transition-state theory on optB88-vdW//r²SCAN+rVV10 predicts that tetrakis(ethylmethylamido)hafnium adsorbed on a full inhibitor layer of 3-hexyne (bound by hexyne → C6H9* + ½ H2; 2.7 per nm²) on Cu (111), bare (1.48 nm² cell) (remark: not checked against measurements; with estimated vibrations) has a log10 of the rate constant of molecular desorption in s⁻¹ (150 °C) of 9.5, a log10 of the rate constant of molecular desorption in s⁻¹ (250 °C) of 11.6 and a log10 of the rate constant of molecular desorption in s⁻¹ (350 °C) of 13.0.

transition-state theory on HSE06-D3(BJ)//r²SCAN+rVV10 predicts that trimethoxy(propyl)silane adsorbed on Si(100)-(2×1), with one H on each dimer atom (1.18 nm² cell) (remark: not checked against measurements) has a log10 of the rate constant of molecular desorption in s⁻¹ (150 °C) of 11.6 and a log10 of the rate constant of molecular desorption in s⁻¹ (250 °C) of 12.8.